First-principles data

Q: What does r²SCAN give for an In atom (bonded to 6 O at 2.09 to 2.52 Å) in melt-quenched amorphous InGaZnO<sub>4</sub> (quench rate 3 K/ps) (defect-free, quenched sample 4) (remark: such values missed their lab check, which had only other elements; a learned potential made the glass)?
A: The ¹¹⁵In NQCC (C_Q) is -255 MHz and the quadrupolar asymmetry is 0.53.